We ran MS1 on Fe2Si [P-3m1] (+1% biaxial strain in the (0001) plane) (remark: doubtful) and found that its DOS near EF (about ±0.2 eV) is 0.255 states/eV per atom, its spin polarization ratio near the Fermi energy is 96.22 % and its highest spin magnetic moment among all atomic sites is 2.664 μB.
When Ag3NbS3Se [R3m] is calculated with TASK, the calculated band gap is 2.1 eV.
We ran r2SCAN+rVV10 on Ga₄BN₄As [R3m, rhombohedral] and found that its lattice constant a is 3.012 angstrom, its lattice parameter c is 47.94 angstrom, its mass density is 5.562 g cm⁻³, its average nearest-neighbor distance is 1.869 angstrom, its shortest B–neighbor distance in the first coordination shell is 1.500 angstrom and its maximum distance from B to its first-shell neighbors is 1.500 angstrom.
When CrC [Cmcm] (on the lattice of CrB) is calculated with DFT (PBEsol), the DOS near EF (about ±0.2 eV) is 0.767 states/eV per atom and the mean Fermi speed is 3.100 10⁵ m/s.
We ran DFT (PBEsol) on Fe₆Al₂PN [C2/m, monoclinic] and found that its DOS near EF (about ±0.2 eV) is 0.891 states/eV per atom, its spin polarization ratio near the Fermi energy is -37.00 % and its highest spin magnetic moment among all atomic sites is 1.780 μB.
When LaAlO [P4/nmm, tetragonal] is calculated with MACE-MPA-0 (machine-learned potential), the heat of formation is -2.0 eV/atom.
We ran HSE06 hybrid DFT on Mg₂Ta₂O₇ [C2/m, monoclinic] (-1% [100] uniaxial strain) and found that its calculated band gap is 5.4 eV.
We ran DFT (PBEsol) on AlGa4NP4 [P1] and found that its hole effective mass mh* harmonically averaged over directions is 0.289 mₑ.
When Fe₂Co₃PdNi₂ [Cmmm, orthorhombic] is calculated with DFT (PBEsol), the magnetization M is 1.5 Bohr magnetons per atom.
When Na6AsPS8 [Pm] (-1% uniaxial strain along [001]) is calculated with r2SCAN meta-GGA, the calculated Eg^dir is 2.615 eV.
We ran r2SCAN meta-GGA on GaIn₃AlN₅ [R3m, rhombohedral] and found that its transverse sound velocity vt of the polycrystalline aggregate is 3.317 km/s and its θD from the mean sound velocity is 461.8 K.
We ran rVV10 on C₄H₄GaI₃N₂ [P-1, triclinic] (ε_biax = +0.8% in the (001) plane) and found that its strain energy per atom is 0.136 meV per atom and its mean biaxial stress (tension positive) is 0.148 GPa.